{"compound": "alpha-quartz silica", "space_group": "P3₂21", "system": "point defect Irᵢ, spin-polarized, total moment 2 μB at charge state +1 and 1 μB at charge state 0, not the lowest-energy structure but a metastable one at charge state +1", "method": "HSE06", "remark": "such energies were too low in their lab check", "photon energy of vertical emission on electron capture at charge +1, if radiative [eV]": 1.85, "vertical absorption energy for exciting an electron from the defect at charge 0 to the conduction band [eV]": 5.60, "vertical emission energy for radiative capture of a hole by the defect in charge state 0 [eV]": 2.22, "vertical photoionization energy for hole emission from charge state +1 [eV]": 5.97}
{"compound": "monoclinic hafnium oxide", "system": "point defect Nᵢ, spin-polarized, total moment 0 μB at charge state +1 and 1 μB at charge state 0, not the lowest-energy structure but a metastable one at charge state +1", "method": "HISS", "remark": "a lower electronic state was found; the host also self-traps holes; such values missed their lab check", "vertical emission energy for radiative capture of a hole by the defect in charge state 0 [eV]": 0.52}
{"compound": "monoclinic zirconia", "system": "point defect Te_O, O site, CN = 3 (Zr), d_avg = 2.09 Å, M = 1 μB (q = +1), 0 μB (q = 0)", "method": "DD-r²SCAN", "remark": "it has rearranged away from the named sites; one charge is never the lowest (negative U); the host also self-traps holes; such values missed their lab check", "vertical emission energy for radiative capture of a hole by the defect in charge state 0 [eV]": 2.03, "vertical photoionization energy for hole emission from charge state +1 [eV]": 4.16}
{"compound": "diamond-cubic germanium", "space_group": "Fd3̄m", "system": "point defect Cᵢ, total magnetization (μB): 1 for q = +1, 0 for q = 0", "method": "HISS", "remark": "the spin is unsure; such values missed their lab check", "photon energy of vertical emission on electron capture at charge +1, if radiative [eV]": 0.40, "vertical absorption energy for exciting an electron from the defect at charge 0 to the conduction band [eV]": 0.69, "vertical emission energy for radiative capture of a hole by the defect in charge state 0 [eV]": 0.37, "vertical photoionization energy for hole emission from charge state +1 [eV]": 0.66}
{"compound": "ZB gallium arsenide", "system": "point defect P_Ga, spin-polarized, total moment 1 μB at charge state +1 and 0 μB at charge state 0, not the lowest-energy structure but a metastable one at charge state 0", "method": "DD-r²SCAN", "remark": "the same atoms are lower as another defect; such values missed their lab check", "photon energy of vertical emission on electron capture at charge +1, if radiative [eV]": 0.25, "vertical absorption energy for exciting an electron from the defect at charge 0 to the conduction band [eV]": 0.52, "vertical emission energy for radiative capture of a hole by the defect in charge state 0 [eV]": 0.83, "vertical photoionization energy for hole emission from charge state +1 [eV]": 1.10}
{"compound": "β-silicon nitride", "system": "Oᵢ–Hᵢ complex, spin-polarized, total moment 1 μB at charge state 0 and 0 μB at charge state -1, not the lowest-energy structure but a metastable one at charge state 0", "method": "HSE06", "remark": "one charge is never the lowest (negative U); such energies were too low in their lab check", "photon energy of vertical emission on electron capture at charge 0, if radiative [eV]": 3.21, "vertical photoionization energy for hole emission from charge state 0 [eV]": 2.56}
{"compound": "c-silicon", "system": "V_Si–Al_Si complex, total magnetization (μB): 0 for q = +1, 1 for q = 0", "method": "HISS", "remark": "such values missed their lab check", "photon energy of vertical emission on electron capture at charge +1, if radiative [eV]": 0.99, "vertical absorption energy for exciting an electron from the defect at charge 0 to the conduction band [eV]": 1.16, "vertical emission energy for radiative capture of a hole by the defect in charge state 0 [eV]": 0.26, "vertical photoionization energy for hole emission from charge state +1 [eV]": 0.43}
{"compound": "wurtzite gallium nitride", "space_group": "P6₃mc", "system": "V_Ga–Sc_Ga complex, total magnetization (μB): 1 for q = -2, 0 for q = -3", "method": "DD-r²SCAN", "remark": "such values missed their lab check", "photon energy of vertical emission on electron capture at charge -2, if radiative [eV]": 0.55, "vertical absorption energy for exciting an electron from the defect at charge -3 to the conduction band [eV]": 1.84, "vertical emission energy for radiative capture of a hole by the defect in charge state -3 [eV]": 1.85, "vertical photoionization energy for hole emission from charge state -2 [eV]": 3.14}
{"compound": "alpha-alumina", "system": "point defect Rhᵢ, total magnetization (μB): 1 for q = +2, 2 for q = +1", "method": "HISS", "remark": "such values missed their lab check", "photon energy of vertical emission on electron capture at charge +2, if radiative [eV]": 3.10, "vertical absorption energy for exciting an electron from the defect at charge +1 to the conduction band [eV]": 6.55, "vertical emission energy for radiative capture of a hole by the defect in charge state +1 [eV]": 2.89, "vertical photoionization energy for hole emission from charge state +2 [eV]": 6.35}
{"compound": "4H-silicon carbide", "system": "point defect Cu_Si, at the h site of Si, total magnetic moment 1 μ_B for q = -2 and 0 μ_B for q = -3", "method": "HISS", "remark": "such values missed their lab check", "photon energy of vertical emission on electron capture at charge -2, if radiative [eV]": 0.31, "vertical absorption energy for exciting an electron from the defect at charge -3 to the conduction band [eV]": 0.89, "vertical emission energy for radiative capture of a hole by the defect in charge state -3 [eV]": 2.80, "vertical photoionization energy for hole emission from charge state -2 [eV]": 3.37}
{"compound": "CuAu-I ordered InGaAs2", "space_group": "P-4m2", "system": "Nb on Ga's site, net spin 1 μB at charge +1 and 2 μB at charge 0", "method": "HISS", "remark": "such values missed their lab check", "photon energy of vertical emission on electron capture at charge +1, if radiative [eV]": 0.45, "vertical absorption energy for exciting an electron from the defect at charge 0 to the conduction band [eV]": 0.74, "vertical emission energy for radiative capture of a hole by the defect in charge state 0 [eV]": 0.21, "vertical photoionization energy for hole emission from charge state +1 [eV]": 0.49}
{"compound": "beta-gallium oxide", "space_group": "C2/m", "system": "point defect Cᵢ, spin-polarized, total moment 1 μB at charge state +3 and 0 μB at charge state +2, not the lowest-energy structure but a metastable one at charge state +2", "method": "DD-r²SCAN", "remark": "one charge is never the lowest (negative U); a lower electronic state was found; the host also self-traps holes; such values missed their lab check", "vertical emission energy for radiative capture of a hole by the defect in charge state +2 [eV]": 0.70, "vertical photoionization energy for hole emission from charge state +3 [eV]": 5.30}